{"formula": "Zr3Cr2Cu", "sg": "Cmmm", "xc": "r²SCAN", "average volume per atom [Å³/atom]": 18.2}
{"formula": "Pb2ZnHgTe4", "sg": "P2/m", "case": "at 1.5 GPa", "xc": "PBEsol", "average volume per atom [Å³/atom]": 28.1}
{"formula": "Ni2SnSb", "sg": "P-6m2", "case": "+1.5% biaxial strain in the (11-20) plane", "xc": "PBEsol", "average volume per atom [Å³/atom]": 17.0}
{"formula": "Fe6CN2", "sg": "P-31m", "case": "at 5 GPa", "xc": "SevenNet-0 (machine-learned potential)", "average volume per atom [Å³/atom]": 9.2}